When TiMo3 (Fm-3m) (at 5 GPa) is calculated with r2SCAN meta-GGA, the compression modulus is 250 GPa.
When Ba2Pd3O5 (Cmmm) (at 15 GPa) is calculated with OFR2, the DOS within ~0.2 eV of E_F is 0.551 states/eV per atom.
We ran MACE-MPA-0 (machine-learned potential) on Mo4NbN4 (I4/m) and found that its lowest Γ-point phonon frequency excluding acoustic modes (imaginary reported as negative) is 70.05 cm^-1.
We ran PBEsol+D3 on Ge2H6O2Te (Cmcm) and found that its calculated VBM–CBM gap is 2.29 eV.
We ran HSE06 hybrid DFT on AuInSnTe4 (I-4) and found that its mass density is 6.480 g/cm^3, its average nearest-neighbour interatomic distance is 2.771 Å, its lattice parameter along the a axis is 6.244 Å, its unit cell dimension c is 12.37 Å and its average Au-site bond length (4 nearest neighbors) is 2.759 Å.
When Hf3TiSe5Te3 (P3m1) (+2.4% uniaxial strain along [1-100]) is calculated with TASK, the DOS within ~0.4 eV of E_F is 0.224 states/eV per atom.
When ScCu5Sb (P4/mmm) is calculated with DFT (PBEsol), the atomic volume is 15.4 Å³ per atom.
We ran DFT-LDA on C4H12CdI2N4S4 (Fdd2) and found that its electron band mass is 2.61 m_e.
When Li2CuSbS4 (Pc) (+1% biaxial strain in the (001) plane) is calculated with DFT (PBEsol), the onset energy of strong light absorption (abs. coeff. 10/μm) is 1.463 eV, the reflectivity at 589 nm is 18.00 %, the n(589 nm) is 2.265, the optical extinction coefficient at a wavelength of 589 nm is 0.623, the n(193 nm) is 1.920 and the optical extinction coefficient at a wavelength of 193 nm is 1.769.
When MgZn3Se4 (P3m1) (on the lattice of MgZn3S4) is calculated with HSE06@PBE, the calculated lowest direct bandgap is 3.244 eV.
We ran DFT (PBEsol) on Ag8Li (P-3m1) (on the lattice of Ag8Cu) and found that its DOS within ~0.2 eV of E_F is 0.266 states/eV per atom.
We ran WC on Pb4SnSe2Te3 (Imm2) (+4.5% biaxial strain in the (010) plane, other dimensions held) and found that its electron band mass is 0.16 m_e.